Within r2SCAN+SOC, Ag substituting for Ta in AlB2-type TaB2 (space group P6/mmm) (1 in 24) is found to have a mean density of states in a window of roughly ±0.4 eV centred on EF of 0.297 states/eV per atom.